Pb2SnS4 (Ama2) by DFT-PBE -> theoretical band-gap energy 1.73 eV
Cs2AgBiF6 (Fm-3m) by DFT-PBEsol -> theoretical band-gap energy 2.38 eV